First-principles data

wurtzite AlN with Gd on 16.7% of the cation sites, (0001) film at -2% biaxial strain, one quasi-random Al40Gd8N48 cell by DFT (r2SCAN) (remark: not checked against measurements) → lattice constant a 3.168 Å, lattice constant c 5.190 Å